ordered Sr0.75Ca0.25Br2 (I4/mmm, #139), -1.5% axial strain in the [001] direction by hybrid DFT (HSE06) -> mean transverse strain 0.265 %
In2Al2P3As (P-4m2, #115), +3% axial strain in the [110] direction by hybrid DFT (HSE06) -> mean transverse strain -0.980 %
Ti2InC (P63/mmc, #194), -2.25% axial strain in the [0001] direction by DFT (r2SCAN) -> mean transverse strain 0.372 %
rhombohedral Bi (R-3m), -1.5% uniaxial strain along [1-100] by DFT (r2SCAN) -> mean transverse strain 0.630 %
Eu2O2Se (P-3m1, #164), -1% axial strain in the [11-20] direction by DFT-PBEsol -> mean transverse strain 0.343 %
BiTeS (C2/m, #12), +1.2% axial strain in the [010] direction by DFT-PBEsol -> mean transverse strain -0.413 %
In2AlN3 (P3m1, #156), -1.5% axial strain in the [0001] direction by DFT (r2SCAN) -> mean transverse strain 0.383 %
Ga2SiTe (I-42d, #122), +2% axial strain in the [001] direction by DFT (r2SCAN) -> mean transverse strain -0.582 %
rhombohedral β-CuCNS, +2% axial strain in the [11-20] direction by DFT (r2SCAN) -> mean transverse strain -0.599 %
Al6P5As (P-4m2), +1.6% uniaxial strain along [001] by DFT (r2SCAN) -> mean transverse strain -0.509 %
HfSn2Se6 (R-3, #148), +1.2% axial strain in the [11-20] direction by r2SCAN+D3(BJ) -> mean transverse strain -0.351 %
r-BN (R3m, #160), +3% axial strain in the [11-20] direction by r2SCAN+rVV10 -> mean transverse strain -0.309 %
chalcopyrite CuGaTe2 (I-42d), +1.5% uniaxial strain along [001] by hybrid DFT (HSE06) -> mean transverse strain -0.518 %
CsRb3K2As2 (P3m1, #156), -2% axial strain in the [0001] direction by DFT (r2SCAN) -> mean transverse strain 0.362 %
GdVO4 (P4/nbm, #125), -2% axial strain in the [110] direction by DFT-PBEsol -> mean transverse strain 0.625 %
NbIrCo (P63/mmc, #194), +1.2% axial strain in the [11-20] direction by DFT (r2SCAN) -> mean transverse strain -0.343 %
Cu2AlBSe4 (I-4), +3% uniaxial strain along [001] by hybrid DFT (HSE06) -> mean transverse strain -1.081 %
HP3-SiS2, -1.5% axial strain in the [001] direction by DFT (r2SCAN) -> mean transverse strain 0.786 %
Zn2GeSiN4 (I-42m, #121), -3% axial strain in the [001] direction by DFT (r2SCAN) -> mean transverse strain 1.011 %
Si4C3Ge (I-42m, #121), -0.8% axial strain in the [001] direction by DFT (r2SCAN) -> mean transverse strain 0.203 %
TiMo3S4Te4 (P3m1), -0.5% uniaxial strain along [11-20] by r2SCAN+D3(BJ) -> mean transverse strain 0.140 %
MnBeZn2O4 (I-42m, #121), -1.6% axial strain in the [110] direction by hybrid DFT (HSE06) -> mean transverse strain 0.593 %
K2FeGeTe4 (I-42m), -0.5% uniaxial strain along [001] by DFT (r2SCAN) -> mean transverse strain 0.092 %
In2SnS (I-42d), +1.5% uniaxial strain along [110] by DFT (r2SCAN) -> mean transverse strain -0.430 %
ordered In1.5Al0.5O3 (P-6m2, #187), +1.6% axial strain in the [11-20] direction by hybrid DFT (HSE06) -> mean transverse strain -0.595 %
LuScB2O6 (R-3), +1% uniaxial strain along [0001] by hybrid DFT (HSE06) -> mean transverse strain -0.239 %
VRu2Zn (P4/mmm, #123), -0.5% axial strain in the [110] direction by DFT (r2SCAN) -> mean transverse strain 0.167 %
In3AlP2As2 (P3m1, #156), -1.5% axial strain in the [1-100] direction by hybrid DFT (HSE06) -> mean transverse strain 0.395 %
PbTa2O6 (P4/mmm, #123), +0.75% axial strain in the [001] direction by DFT (r2SCAN) -> mean transverse strain -0.191 %
AlSiCN (P3m1, #156), -2.4% axial strain in the [11-20] direction by DFT (r2SCAN) -> mean transverse strain 0.427 %
Ga2Al5As2Sb5 (R3m), -1.2% uniaxial strain along [0001] by hybrid DFT (HSE06) -> mean transverse strain 0.246 %
trigonal BaSi2 (P-3m1), -2.4% uniaxial strain along [0001] by DFT (r2SCAN) -> mean transverse strain 0.393 %